Calculated properties

Formula	Case	Method	Remark	Apparent activation barrier, referenced to the gas-phase reactant [eV]
reaction Ru(C6H6)(chd)* → Ru(C6H6)* + chd* on Ru(10-15) precovered with 5.9 CO per nm²	1.69 nm² cell, chd: 1,3-cyclohexadiene	rev-vdW-DF2	this method missed its lab check on clean surfaces' barriers; the barrier may be too high, as the path starts above the reactants' lowest state; any barrier to entering the layer is left out; DFT didn't follow the whole path	-2.31